Task: estimate the PBEsol result for CoNiCu (space group P4mm).
Answer: total magnetic moment per atom 0.73 μB/atom

Q: What does rVV10 give for a nanosheet of 1T-Ta₂CS₂ (1 layer)?
A: The N(E) within ~0.2 eV of EF is 0.293 states/eV per atom.

Task: estimate the r2SCAN result for tetragonal Al₅CuIr₄ (110) (space group P4/mmm) (8.4 Å film).
Answer: surface energy σ 1.93 J/m2

Q: What does PBEsol give for a neutral Nb vacancy (V_Nb) (site 4 of 5) in tetragonal FeWNb₁₄ (space group P4/mmm) (32-atom cell, from the pure elements)?
A: The formation energy E_f is 3.13 eV.

Task: estimate the r2SCAN result for orthorhombic PdTa₃ (100) (space group Cmmm) (10.3 Å film).
Answer: theoretical E_gap 0.00 eV

Task: estimate the rVV10 result for neutral Te on the Se site (Te_Se) (site 4 of 6) in monoclinic Hf₄SSe₆Te (space group Cm) (36-atom cell, from the pure elements).
Answer: formation energy E_f 0.83 eV

Task: estimate the r²SCAN+rVV10 result for monoclinic CoAuS₂ (010) (space group P2/c) (6.6 Å film).
Answer: theoretical E_gap 0.00 eV

Task: estimate the HSE06 result for tetragonal PtTa (110) (space group P4/mmm) (5.9 Å film).
Answer: work function 4.55 eV